DFT results

compound & symmetry & system & functional & remark & maximum spin magnetic moment on a single atom [μ_B] \\
\hline
TaMnIr2 & P4/mmm & spins parallel & BLYP & - & 2.657 \\
Yb2Eu2Bi2O & I4/mmm & - & HSE06 & 4f moments left out & 6.723 \\
Ti3CrN4 & R-3m & - & HSE06 & - & 2.611 \\
VMo2Se2Te4 & P3m1 & - & SCAN+rVV10 & - & 1.294 \\